Computed values

r2SCAN+rVV10, for the best-conducting or the mean polarisation run on I2IrY2 in No. 164 finished: ħω at interband Im ε = 1 (best-conducting or mean polarization) = 0.47 eV, first plasmon energy E_p (best-conducting or mean polarisation) = 1.07 eV
r2SCAN+rVV10 run on IBrCl in P21/c finished: average volume per atom = 33.0 Å³ per atom
r2SCAN run on Lu2MoO6 in No. 15 (remark: without LO-TO splitting) finished: ω_max(Γ) = 879 cm-1
PBEsol run on beta-trigermanium tetranitride in No. 176 finished: m_h* along the heaviest direction = 7.81 m₀, hole density-of-states effective mass = 5.49 m₀, energy separation to the next band at the valence band maximum = 0.24 eV, smallest energy separation to the next band among states near the valence band maximum = 0.00 eV
r2SCAN+rVV10 run on BrClCsLi in No. 129 finished: density ρ = 3.57 g/cm³, ΔE vs. competing phases = 27 meV per atom, atomisation energy per atom = 3.36 eV/atom
r2SCAN, static, by perturbation theory run on dilithium metasilicate in No. 36 finished: static powder SHG coefficient = 0.29 pm/V, static SHG coefficient d for parallel polarizations in the optimal direction = 0.67 pm/V
r2SCAN+rVV10 run on CsH2AsO4 in Fdd2 finished: formation energy from the elements = -1.51 eV/atom
r2SCAN+rVV10 run on BiS2SbTe in No. 160 finished: static k value = 74.9
G0W0 from r2SCAN run on CaNa4P2 in No. 166 finished: calculated spin-orbit-corrected G0W0 minimum direct gap = 2.09 eV, calculated offset of the smallest direct gap above the band gap in G0W0 with SOC = 0.03 eV
r2SCAN+rVV10 run on S4SbTl3 in No. 2 finished: m_h* along the heaviest direction = 3.80 m₀, energy separation to the next band at the valence band maximum = 0.40 eV, smallest vertical gap to the next band up among states near the conduction band edge = 0.20 eV, smallest energy separation to the next band among states near the valence band maximum = 0.12 eV, maximum electron or hole effective mass over all directions = 3.80 m₀
r2SCAN, of the electrons alone, at long wavelengths run on BiGeO6Sb in No. 149 finished: refraction index = 2.152, birefringence magnitude = 0.000
G0W0 with spin-orbit coupling run on Cd2F6Si in No. 160 finished: calculated E_gap = 4.48 eV